{"formula": "amorphous SiO2 with 4.1 OH per nm²", "case": "2,2,6,6-tetramethyl-3,5-heptanedione (enol) adsorbed, 1.45 nm² cell", "xc": "transition-state theory on ωB97M-V//r2SCAN+rVV10", "remark": "not checked against measurements; one patch of a glass that a learned potential made; the slab has a lower form", "Arrhenius activation energy Ea,des for desorption of the intact molecule, T = 250 °C [eV]": 1.20, "lg(k_des/s⁻¹), molecular desorption, T = 150 °C": 4.2, "lg(k_des/s⁻¹), molecular desorption, T = 250 °C": 6.9, "lg(k_des/s⁻¹), molecular desorption, T = 350 °C": 8.8, "lg(k_des/s⁻¹), molecular desorption, T = 450 °C": 10.1}
{"formula": "reaction Ru(C2H5)Cp(CO)2* → Ru(C2H5)(CO)2* + (Cp)* on Ru(10-15)", "xc": "harmonic transition-state theory on optB88-vdW//rev-vdW-DF2", "remark": "the same calculation in rev-vdW-DF2 missed its lab check on barriers; an earlier saddle may be higher; only an estimate, as no saddle converged", "log10 kf(200 °C) in s⁻¹": 7.5, "log10 kf(300 °C) in s⁻¹": 8.6, "log10 kf(400 °C) in s⁻¹": 9.3, "log10 of the backward rate constant in site⁻¹ s⁻¹ at 300 °C and unit coverages": -9.2, "log10 of the reaction probability per gas-surface collision at 300 °C": 0.0}
{"formula": "polar orthorhombic (Pca21) HfO2 with Si on 6.25% of the cation sites", "case": "clamped to the polar phase's (111) plane at +2% biaxial strain, in its own lowest orientation, one quasi-random Hf30Si2O64 cell", "xc": "r2SCAN+rVV10", "remark": "not checked against measurements; the best-oriented polar phase is strongly distorted", "smallest of the three pseudocubic lattice parameters [angstrom]": 5.029, "intermediate pseudocubic lattice constant [angstrom]": 5.035, "longest pseudocubic lattice parameter [angstrom]": 5.316}
{"formula": "Si(111) with one Cl bonded to every outermost Si atom", "case": "etch step (*Si)2SiCl2 → the surface without it + SiCl2(g) (SiCl2 leaving; once the site has reacted with 1 Cl2), simulation cell with a 1.15 nm² cross-section parallel to the surface", "xc": "rev-vdW-DF2//r2SCAN+rVV10", "remark": "r2SCAN+rVV10 missed its lab check on desorption; an adsorbed atom starts beneath the surface; includes the strain of a crowded layer", "reaction energy to the separated products [eV]": 0.12}
{"formula": "reaction of [Si(OH)4] with C6H6O3 in water to give [Si(C6H5O3)(OH)3] and H2O", "case": "ligand, in any protonation state: maltolate", "xc": "ωB97M-V/SMD//B3LYP-D4 with 12 explicit outer waters plus a DLPNO-CCSD(T) correction found without them", "remark": "not checked against measurements, and ωB97M-V/SMD's mean absolute error on binding constants is 1.8 log units", "log10(Keq) at T = 25 °C": -2.1}
{"formula": "hydroxylated monoclinic HfO2(-111), with 2.3 terminal OH and 2.3 bridging OH per nm²", "case": "reaction O-H* + HfI4 → O-HfI3* + HI (first ligand exchange), 1.31 nm² cell", "xc": "HSE06-D3(BJ)//r2SCAN+rVV10", "remark": "not checked against measurements; other bonds change too", "adsorption energy of the reactant before it reacts (negative values mean binding) [eV]": -3.57}
{"formula": "the aqueous cleavage of the Si-O bond of Si(OSiH3)(OH)2-OSiH3 (a cluster model of SiO2) by water (helped by NH4⁺)", "case": "3 further explicit waters, etchant at 1 mol/L, associative path", "xc": "PBE0-D3(BJ)/SMD//B3LYP-D4", "remark": "this method missed its lab check", "effective activation Gibbs energy at 25 °C (maximum rise above the lowest preceding minimum, reactants included) [kJ mol⁻¹]": 89.4, "log10 k (Eyring, per bond, k in s⁻¹, 25 °C, 1 M etchant)": -2.9}
{"formula": "amorphous indium zinc oxide with an atomic In:Zn ratio of 5:1", "case": "O atom (bonded to 3 In and 1 Zn; 2.60 Å from the defect) at an O vacancy holding two H (charge 0; as two H on metals; the missing O was bonded to 4 In and 1 Zn; nearest metals Zn at 1.7 Å, In at 2.4 Å, In at 2.6 Å, In at 2.7 Å and In at 2.7 Å)", "xc": "HSE06 on r2SCAN geometries", "remark": "such values missed their lab check; a learned potential made the glass", "¹⁷O QCC (C_Q) [MHz]": -2.16}